First-principles data

Compound	System	Method	Remark	ε_vert(+1→0) − E_VBM(a-Si₃N₄) [eV]	Franck-Condon relaxation energy in charge state 0 after the vertical transition from +1 [eV]	Configuration coordinate displacement ΔQ for the +1/0 transition [amu^½ Å]
V_O near the interface of SiO₂ and Si₃N₄, with SiO₂ on top	site in the amorphous SiO₂ film, 2.6 Å off interface 2, CN = 2 (Si)	HSE06 hybrid DFT	one site in one model; a metastable level; this method missed its lab check; includes rebonding	4.14	4.02	10.0